First-principles data

Calculations on Au6MgZn5 (Immm) with PBEsol yield a bulk elastic modulus of 132 GPa.

Calculations on Nb12SeS3 (Fm-3) with SevenNet-l3i5 (machine-learned potential) yield a bulk elastic modulus of 191 GPa.

Calculations on S3Se4TeZn8 (R3m) with Stillinger-Weber (force field) yield a bulk elastic modulus of 77 GPa.

Calculations on Al2GaP3 (Cc) with GFN1-xTB (tight binding) yield a bulk elastic modulus of 66 GPa.

With PBEsol, we obtain for BaBiO6Rh (P312) a bulk elastic modulus of 82 GPa.

With r2SCAN, we obtain for GeKRbZn (Amm2) a bulk elastic modulus of 17 GPa.

With PET-OMAD-S (machine-learned potential), we obtain for HLi2PSr (Cmcm) a bulk elastic modulus of 41 GPa.

With PET-MAD-S 1.6 (machine-learned potential), we obtain for Ca2Pt2Sn (Immm) a bulk elastic modulus of 77 GPa.

Calculations on NbRb3Se2Te2 (Fmm2) with r2SCAN yield a bulk elastic modulus of 13 GPa.

With HSE06, we obtain for NaAg3ZrSe4 (P-43m) a bulk elastic modulus of 29 GPa.

Calculations on Al4CuNiRu2 (I4mm) with SevenNet-0 (machine-learned potential) yield a bulk elastic modulus of 158 GPa.

Calculations on Al2GaPbPt12 (I4/mmm) with MACE-MPA-0 (machine-learned potential) yield a bulk elastic modulus of 215 GPa.

Calculations on AsAuLa (P63/mmc) with PBEsol yield a bulk elastic modulus of 93 GPa.

With PBEsol, we obtain for Ca2RhZn3 (P63/mmc) a bulk elastic modulus of 71 GPa.

Calculations on AlGa2Se3 (P-1) with PET-OMat-S+D3(BJ) (machine-learned potential) yield a bulk elastic modulus of 27 GPa.

Calculations on CrGeTa (P-62m) with MACE-MPA-0 (machine-learned potential) yield a bulk elastic modulus of 211 GPa.

With MACE-MPA-0 (machine-learned potential), we obtain for Pd3Sr2 (Cmce) a bulk elastic modulus of 55 GPa.

With LDA, we obtain for HfZr3S8 (R-3m) a bulk elastic modulus of 41 GPa.

With PBEsol, we obtain for LiPd3Sr3 (Cmcm) a bulk elastic modulus of 46 GPa.

Calculations on Al2Ge4La2Sr (Cm) with PET-OMAD-S (machine-learned potential) yield a bulk elastic modulus of 63 GPa.

Calculations on YLu2Ni3In3 (Amm2) with MACE-MPA-0 (machine-learned potential) yield a bulk elastic modulus of 84 GPa.

With PBEsol, we obtain for C2PSV4 (P-6m2) a bulk elastic modulus of 233 GPa.

With r2SCAN, we obtain for Zr3In2Al (P4/mmm) a bulk elastic modulus of 103 GPa.

Calculations on AgLiO4S (I-4) with PBEsol yield a bulk elastic modulus of 49 GPa.